Within HSE06@PBE, monoclinic potassium hydrosulfide (KHS) (P21/m) is found to have a theoretical minimum vertical band gap of 4.473 eV. MgZr11Si8 (P4/m) (on the lattice of MgTi11Si8) was studied in GGA-PBE, where its density of states N(E) averaged over approximately EF ± 0.4 eV equals 0.510 states/eV per atom. Within CHGNet 0.3.0 (machine-learned potential), tetragonal BaSrCa2Ti4O12 (I4/mmm) (+3% biaxial strain in the (001) plane) is found to have an average volume per atom of 13 Å3/atom. orthorhombic SbTaCl8 (Cmmm) (at 2 GPa) was studied in optB88-vdW, where its hole conductivity effective mass (directional harmonic mean) equals 1.163 m_0. Within GGA-PBE, LaYSc2O6 (P4/mmm) is found to have a ΔEf of -3.2 eV per atom. AgAl3 (C2/m) (+1.6% biaxial strain in the (001) plane) was studied in GGA-PBEsol, where its a-axis length equals 18.81 Å, its lattice parameter b equals 2.969 Å, its unit-cell parameter c equals 4.780 Å, its crystallographic density Dx equals 4.734 g cm⁻³, its nearest-neighbor distance averaged over all atoms equals 2.754 Å and its min. Al–1NN distance equals 2.738 Å. tetragonal ordered AlP0.4As0.6 (I-4m2) was studied in DFT-LDA, where its theoretical energy band gap equals 1.3 eV. Within GGA-PBEsol, rhombohedral GaSc3O6 (R3) (-1% biaxial strain in the (0001) plane) is found to have an average volume per atom of 11 Å3/atom.